First-principles data

monoclinic Bi2 Ge2 Te5 in Cm, No. 8 (-0.8% biaxial strain in the (100) plane) was studied in DFT-r2SCAN, where its volume per atom equals 33.1 Å³/atom.